Formula	System	Functional	Remark	BE(C 1s) relative to E$_{vac}$ of the surface prior to adsorption (single-line experimental calibration) [eV]
OH-terminated α-cristobalite SiO$_2$(101) bearing 4.9 single Si–OH groups per square nanometer	C atom (bonded to 3 H and C; one of 4 alike) of intact adsorbed Zr(OEt)4, coverage 0.61 per nm²	r2SCAN ΔSCF on r2SCAN+rVV10 geometries	its lab check passed, but had no case like this	290.16